Computed values

r²SCAN gives O2 as a molecular interstitial in an amorphous oxide with cation composition In:Ga = 2:1 (charge -1, as a superoxide ion, with O bonded to Ga at 2.14 Å, In at 2.37 Å, and O bonded to In at 2.29 Å) (remark: a learned potential made the glass) a distance between the two bonded oxygen atoms of 1.322 angstrom, a highest defect-mode frequency in the harmonic, fixed-host approximation of 1156 cm^-1 and an average Bader charge of those O atoms of -0.39 e. r²SCAN gives interstitial O in a non-crystalline In-Ga-Zn mixed oxide (In:Ga:Zn = 4:1:1 by moles of metal) (charge 0, as a peroxide ion, with O bonded to Zn at 2.08 Å, In at 2.16 Å, and O bonded to In at 2.18 Å, In at 2.31 Å, Zn at 2.36 Å) (remark: a learned potential made the glass) a distance between the two bonded oxygen atoms of 1.477 angstrom, a highest defect-mode frequency in the harmonic, fixed-host approximation of 874 cm^-1 and an average Bader charge of those O atoms of -0.70 e. r²SCAN gives O2 as a molecular interstitial in an amorphous oxide with cation composition In:Zn = 2:1 (charge -2, as a peroxide ion, with O bonded to Zn at 1.93 Å, Zn at 1.98 Å, In at 2.51 Å, and O bonded to In at 2.15 Å, In at 2.20 Å) (remark: a learned potential made the glass) a distance between the two bonded oxygen atoms of 1.481 angstrom, a highest defect-mode frequency in the harmonic, fixed-host approximation of 889 cm^-1 and an average Bader charge of those O atoms of -0.71 e. r²SCAN gives a peroxide defect (q = +2) formed by hole self-trapping in amorphous In-Ga oxide with In:Ga = 1:5 (charge +2, as a peroxide ion, with O bonded to Ga at 1.97 Å, Ga at 2.00 Å, and O bonded to Ga at 1.99 Å, In at 2.27 Å) (remark: a learned potential made the glass; the holes would rather be in the valence band) a distance between the two bonded oxygen atoms of 1.473 angstrom, a highest defect-mode frequency in the harmonic, fixed-host approximation of 901 cm^-1 and an average Bader charge of those O atoms of -0.69 e. r²SCAN gives an interstitial O2 molecule in amorphous InGaZnO4 of low density (4.75 g/cm³) (charge 0, as a triplet O2 molecule, with O bonded to no metal, and O bonded to Zn at 2.49 Å) (remark: a learned potential made the glass) a distance between the two bonded oxygen atoms of 1.208 angstrom, a highest defect-mode frequency in the harmonic, fixed-host approximation of 1582 cm^-1 and an average Bader charge of those O atoms of -0.01 e. r²SCAN gives interstitial O in a non-crystalline In-Ga-Zn mixed oxide (In:Ga:Zn = 1:1:2 by moles of metal) (charge 0, as a peroxide ion, with O bonded to Ga at 2.14 Å, Zn at 2.16 Å, In at 2.22 Å, and O bonded to Ga at 1.91 Å, Zn at 2.10 Å, Zn at 2.11 Å) (remark: a learned potential made the glass) a distance between the two bonded oxygen atoms of 1.518 angstrom, a highest defect-mode frequency in the harmonic, fixed-host approximation of 816 cm^-1 and an average Bader charge of those O atoms of -0.72 e. r²SCAN predicts that a peroxide defect (q = +2) formed by hole self-trapping in amorphous In-Ga oxide with In:Ga = 1:1 (charge +2, as a peroxide ion, with O bonded to Ga at 2.07 Å, In at 2.19 Å, and O bonded to Ga at 1.96 Å, Ga at 2.11 Å) (remark: a learned potential made the glass) has a distance between the two bonded oxygen atoms of 1.495 angstrom, a highest defect-mode frequency in the harmonic, fixed-host approximation of 833 cm^-1 and an average Bader charge of those O atoms of -0.71 e. r²SCAN predicts that an interstitial O2 molecule in amorphous In2O3 (charge -2, as a peroxide ion, with O bonded to In at 2.11 Å, In at 2.18 Å, In at 2.29 Å, and O bonded to In at 2.18 Å) (remark: a learned potential made the glass; in a larger cell the conduction band may take its electrons) has a distance between the two bonded oxygen atoms of 1.468 angstrom, a highest defect-mode frequency in the harmonic, fixed-host approximation of 888 cm^-1 and an average Bader charge of those O atoms of -0.71 e.